{"compound": "BaPb", "space_group": "Cmcm", "system": "r2SCAN structure, axes c < a < b", "method": "r2SCAN", "ρλ along the a axis at constant λ [×10⁻¹⁶ Ω m²]": 54.4, "b-axis ρ₀λ figure of merit in the constant-mean-free-path approximation [×10⁻¹⁶ Ω m²]": 179, "(ρ₀λ)_c, constant mean free path [×10⁻¹⁶ Ω m²]": 39.0, "constant-mean-free-path ρλ (harmonic mean over the three principal axes) [×10⁻¹⁶ Ω m²]": 60.5}
{"compound": "CH3CO + O → CH2CO + OH reaction with all species adsorbed on Mo(110)", "method": "optB88-vdW//rev-vdW-DF2", "remark": "the same calculation in rev-vdW-DF2 missed its lab check", "barrier height from the separately adsorbed reactants [eV]": 1.47}
{"compound": "CH2CCH* → CHCCH* + H* step on the Si-terminated PtSi(011) slab (axes b < a < c)", "method": "RPBE//rev-vdW-DF2", "forward barrier Ea,fwd, referenced to the adsorbed reactant [eV]": 1.15}
{"compound": "the gas-phase reaction [Zn(NCO)2]2 → 2 Zn(NCO)2", "method": "a collision-limit estimate on PBE0-D3(BJ)", "remark": "not checked against measurements", "upper limit of log10 k∞ (k∞ in s⁻¹) at 200 °C": 6.3, "upper limit of log10 k∞ (k∞ in s⁻¹) at 300 °C": 8.5, "upper limit of log10 k∞ (k∞ in s⁻¹) at 400 °C": 10.1}